Calculated properties

compound, symmetry, theory, result, experiment
Au2CaBaAs2, #164, DFT (r2SCAN), single-crystal elastic constant C11 145 GPa; single-crystal elastic constant C12 61.2 GPa; single-crystal elastic constant C13 28.3 GPa; single-crystal elastic constant C33 81.6 GPa; single-crystal elastic constant C44 28.3 GPa; single-crystal elastic constant C14 9.2 GPa, -
ZrLaBa2O6, #12, DFT (r2SCAN), ħω_p 1.77 eV; RMS Fermi velocity 1.75 ×10⁵ m/s; ρ·λ 30.1 ×10⁻¹⁶ Ω m²; minimum plasma frequency 1.64 eV; Drude plasma energy (maximum over directions) 1.93 eV; ρ0λ along the best axis 26.0 ×10⁻¹⁶ Ω m², -
CuPd2Ta, #139, DFT (r2SCAN), DOS(EF) 0.44 per eV per atom, -
K2Ca2S3O12, #198, r²SCAN shifted to the HSE06 gap, zero-frequency electronic refractive index 1.54; ε∞ 2.37; refractive index at a wavelength of 589 nm 1.55; Abbe value 80; photon energy at which the direct absorption coefficient reaches 1 μm⁻¹ 8.31 eV; computed onset energy in excess of the band gap Eg 1.05 eV, "K2Ca2S3O12 (phase not stated): refractive index = 1.527 (at 589 nm, only one index listed)"
C4H8O8V, #41, r²SCAN+U+rVV10, oxygen 2p occupation number per atom 4.7; O 2p-band center vs. VBM (occupied states) -4.48 eV, -
Rh5CaSb2, #71, DFT (r2SCAN), imaginary part of the interband dielectric function at 3 eV 9.8; imaginary part of the interband dielectric function at 5 eV 6.2, -
Be15Cu8Ta6, #225, DFT (r2SCAN), reflectance at a wavelength of 450 nm 51 %; reflectance at a wavelength of 550 nm 57 %; reflectance at a wavelength of 633 nm 58 %; reflectance at a wavelength of 650 nm 59 %, -
Ga2MgTeO6, #15, DFT (r2SCAN), gallium 4s occupation number per atom 0.5; Ga 4s-band center vs. VBM (occupied states) -6.10 eV; gallium 4p occupation number per atom 0.8; Ga 4p-band center vs. VBM (occupied states) -3.99 eV; tellurium 5s occupation number per atom 1.5; Te 5s-band center vs. VBM (occupied states) -8.47 eV, -
PrLiO2, #14, r²SCAN shifted to the HSE06 gap, zero-frequency electronic refractive index 1.97; ε∞ 3.88; refractive index at a wavelength of 589 nm 2.01; double refraction at long wavelengths 0.025; birefringence value (Δn) at λ = 589 nm 0.027; Abbe value 39, -
Ni3Zn, Pmmn, DFT (r2SCAN), dNN(Ni–Ni) 2.46 angstrom; minimum nickel–zinc bond distance d_min 2.48 angstrom, -
TaSn2S2, #194, r²SCAN+rVV10, ħω_p 4.41 eV; RMS Fermi velocity 7.07 ×10⁵ m/s; ρ·λ 22.0 ×10⁻¹⁶ Ω m²; minimum plasma frequency 0.76 eV; Drude plasma energy (maximum over directions) 5.37 eV; ρ0λ along the best axis 15.1 ×10⁻¹⁶ Ω m², -
AuSc3N, #221, DFT (r2SCAN), scandium 3d occupation number per atom 1.8; centroid of the occupied Sc 3d PDOS (EF = 0) -2.14 eV; gold 5d occupation number per atom 9.5; centroid of the occupied Au 5d PDOS (EF = 0) -4.64 eV; nitrogen 2p occupation number per atom 4.3; centroid of the occupied N 2p PDOS (EF = 0) -4.28 eV, -
Zn3MgRb2F12, #166, DFT (r2SCAN), Bader partial charge averaged over Rb sites 0.94 e; Bader partial charge averaged over Mg sites 1.79 e; Bader partial charge averaged over Zn sites 1.69 e; Bader partial charge averaged over F sites -0.73 e, -
CrMo4W3, #123, DFT (r2SCAN), V/N 15.3 Å^3/atom, -
Co3Ge, #194, DFT (r2SCAN), d ln μ/d ln V of the magnetic moment μ 1.25; bulk modulus 188 GPa, -
SnGa6Zn, #2, DFT (r2SCAN), Bader partial charge averaged over Zn sites 0.01 e; Bader partial charge averaged over Ga sites -0.02 e; Bader partial charge averaged over Sn sites 0.11 e, -
La2Sb2O7, #1, DFT (r2SCAN), G 55.7 GPa; elastic modulus (E) 141 GPa; Poisson's ratio σ 0.26; density ρ 6.33 g/cc; bulk modulus 97.7 GPa; A^U 0.26, -
Zn3Cu2La, #191, DFT (r2SCAN), average atomic basin volume of lanthanum from Bader analysis 21.9 Å3; average atomic basin volume of copper from Bader analysis 15.2 Å3; average atomic basin volume of zinc from Bader analysis 16.2 Å3, -
Al3Ga2PtSc3, #189, DFT (r2SCAN), N(EF) with SOC 0.24 per eV per atom, -
NaSbF4, #14, hybrid DFT (HSE06), computed band gap 5.57 eV, -
Co3Ca5Si4O16, #2, r²SCAN+U, Pugh's ductility index (B/G) 2.17; longitudinal sound velocity 7.17 km s⁻¹; transverse speed of sound 3.83 km s⁻¹; average sound speed v_avg 4.28 km s⁻¹; Debye temperature 548 K; glass limit of κ_lat 1.5 W/m·K, -
RhNiMgO4, #74, r²SCAN+U, quadrupole asymmetry parameter for rhodium 0.39, -
NbRb3Te3Se, #160, r²SCAN+rVV10, ab-plane hole mass 0.73 m_e; hole effective mass along c 2.2 m_e, -
Nb2BP, #194, DFT (r2SCAN), magnitude of the B quadrupole coupling constant 0.121 MHz; frequency of the uppermost B NQR line 0.060 MHz; P-site Vzz -1.26 ×10²¹ V/m²; quadrupole asymmetry parameter for phosphorus 0.00, -